DFT results

* Ga3NiSc8 (P6_3mc): r2SCAN average Bader volume of Sc 13.4 Å^3, average Bader volume of Ni 31.9 Å^3, average Bader volume of Ga 34.0 Å^3
* Eu6IO12 (R-3): r2SCAN average Bader volume of Eu 15.8 Å^3, average Bader volume of I 8.8 Å^3, average Bader volume of O 14.6 Å^3
* C8H12O4 (P-1): r2SCAN+rVV10 average Bader volume of C 7.3 Å^3, average Bader volume of H 5.7 Å^3, average Bader volume of O 15.9 Å^3
* TaMn2 (P63/mmc): r2SCAN average Bader volume of Ta 16.4 Å^3, average Bader volume of Mn 13.2 Å^3
* I4MnV (P2/m): r2SCAN+U+rVV10 average Bader volume of Mn 13.5 Å^3, average Bader volume of V 13.4 Å^3, average Bader volume of I 43.1 Å^3
* CuZn13 (C2/m): r2SCAN average Bader volume of Cu 12.7 Å^3, average Bader volume of Zn 14.2 Å^3
* K3PuO4(OH)2·2H2O (P2_1/c): r2SCAN+U average Bader volume of K 19.1 Å^3, average Bader volume of Pu 13.6 Å^3, average Bader volume of O 16.9 Å^3, average Bader volume of H 1.8 Å^3
* Ba2PdRhSr6 (Fm-3m): r2SCAN average Bader volume of Ba 59.1 Å^3, average Bader volume of Sr 32.6 Å^3, average Bader volume of Rh 71.1 Å^3, average Bader volume of Pd 63.9 Å^3
* Y3MgCuAu2In2 (Amm2): r2SCAN average Bader volume of Y 16.3 Å^3, average Bader volume of Mg 7.6 Å^3, average Bader volume of Cu 24.2 Å^3, average Bader volume of Au 33.2 Å^3, average Bader volume of In 25.8 Å^3
* C4H14N16O2 (P-1): r2SCAN+rVV10 average Bader volume of C 5.3 Å^3, average Bader volume of H 2.8 Å^3, average Bader volume of O 16.0 Å^3, average Bader volume of N 13.2 Å^3
* Fe16Hf6Si7 (Fm-3m): r2SCAN average Bader volume of Hf 14.7 Å^3, average Bader volume of Fe 12.3 Å^3, average Bader volume of Si 14.3 Å^3
* LiMn3O8Zn2 (C2/m): r2SCAN+U average Bader volume of Li 2.7 Å^3, average Bader volume of Zn 10.4 Å^3, average Bader volume of Mn 7.1 Å^3, average Bader volume of O 11.9 Å^3
* EuP2Pa (R-3m): r2SCAN average Bader volume of Eu 19.6 Å^3, average Bader volume of Pa 21.0 Å^3, average Bader volume of P 27.9 Å^3
* Ta3Ti2W (P-1): r2SCAN average Bader volume of Ti 11.2 Å^3, average Bader volume of Ta 19.7 Å^3, average Bader volume of W 22.4 Å^3
* F6KNaRu (P-31c): r2SCAN average Bader volume of K 20.7 Å^3, average Bader volume of Na 8.3 Å^3, average Bader volume of Ru 10.6 Å^3, average Bader volume of F 17.2 Å^3
* CaLaPd5Sn2 (P4/mmm): r2SCAN average Bader volume of Ca 15.3 Å^3, average Bader volume of La 18.9 Å^3, average Bader volume of Pd 21.0 Å^3, average Bader volume of Sn 24.6 Å^3
* CoFe2Ni8 (C2/m): r2SCAN average Bader volume of Fe 10.1 Å^3, average Bader volume of Co 10.7 Å^3, average Bader volume of Ni 10.9 Å^3
* Ca2Ge2Bi (Cmmm): r2SCAN+rVV10 average Bader volume of Ca 15.1 Å^3, average Bader volume of Ge 27.7 Å^3, average Bader volume of Bi 42.6 Å^3
* Pd2AgSe (Cmcm): r2SCAN average Bader volume of Pd 16.7 Å^3, average Bader volume of Ag 16.8 Å^3, average Bader volume of Se 18.6 Å^3
* BGeSe4 (I4_1/a): r2SCAN+rVV10 average Bader volume of Ge 14.9 Å^3, average Bader volume of B 7.0 Å^3, average Bader volume of Se 28.4 Å^3
* BaCuFO4P (P2_12_12_1): r2SCAN average Bader volume of Ba 23.0 Å^3, average Bader volume of Cu 9.5 Å^3, average Bader volume of P 2.8 Å^3, average Bader volume of O 13.9 Å^3, average Bader volume of F 13.3 Å^3
* Mo2CrRh9 (P4/mmm): r2SCAN average Bader volume of Mo 12.4 Å^3, average Bader volume of Cr 10.0 Å^3, average Bader volume of Rh 14.7 Å^3
* AlGa8Mg6 (R-3): r2SCAN average Bader volume of Mg 7.0 Å^3, average Bader volume of Ga 28.1 Å^3, average Bader volume of Al 27.6 Å^3
* AgPd2Sc4 (R-3m): r2SCAN average Bader volume of Sc 12.8 Å^3, average Bader volume of Pd 33.2 Å^3, average Bader volume of Ag 24.1 Å^3
* Cu5Pd4Rh (P4/mmm): r2SCAN average Bader volume of Rh 15.2 Å^3, average Bader volume of Pd 15.6 Å^3, average Bader volume of Cu 10.8 Å^3
* CaPS4Tl (P2_1/m): r2SCAN+rVV10 average Bader volume of Tl 29.9 Å^3, average Bader volume of Ca 13.6 Å^3, average Bader volume of P 9.8 Å^3, average Bader volume of S 29.0 Å^3
* Ca2Ni17 (R-3m): r2SCAN average Bader volume of Ca 12.1 Å^3, average Bader volume of Ni 12.4 Å^3
* HgI4Sr2 (R-3m): r2SCAN+rVV10 average Bader volume of Sr 20.4 Å^3, average Bader volume of Hg 49.4 Å^3, average Bader volume of I 55.2 Å^3
* Ga2InSn2 (I4/mmm): r2SCAN average Bader volume of In 29.1 Å^3, average Bader volume of Ga 21.5 Å^3, average Bader volume of Sn 27.5 Å^3
* Ge5Ir3Sm2 (Ibam): r2SCAN average Bader volume of Sm 17.9 Å^3, average Bader volume of Ir 22.0 Å^3, average Bader volume of Ge 16.1 Å^3
* In8Sr3 (Immm): r2SCAN average Bader volume of Sr 22.6 Å^3, average Bader volume of In 33.8 Å^3
* IrO5SrZn (C2/c): r2SCAN average Bader volume of Sr 16.5 Å^3, average Bader volume of Zn 10.7 Å^3, average Bader volume of Ir 10.6 Å^3, average Bader volume of O 13.3 Å^3